Compound; Space group; Case; Theory; Result
LaNi2AsN; Cmcm; [001]–[010] shear strain: +4.5%; PBEsol+DMFT; "maximum long-time d-shell magnetic moment in the paramagnetic phase 0.113 μ_B; max. d-shell μ_inst 1.057 μ_B; quasiparticle mass enhancement 1.407"
VCrPt6; P4/mmm; -; BEEF-vdW; "mean density of states in a window of roughly ±0.2 eV centred on E_F 1.027 states/eV per atom; spin polarization around the Fermi energy 51.05 %; maximum local spin moment 3.178 μ_B"